| Formula | Symmetry | Functional | Result |
|---|---|---|---|
| Co₂NiO₂F₄ | P4₂/mnm, no. 136 | a test of r2SCAN+U's magnetic order (no splitting calculated) | mean altermagnetic spin-splitting energy calculated with the HSE06 hybrid functional 0.000 eV |
| Pb₂B₅O₉I | Pnn2, no. 34 | r²SCAN | mass density 5.52 g/cm^3; signed distance to the hull of all other phases (positive above) 4 meV atom⁻¹; atomization energy per atom 5.98 eV per atom |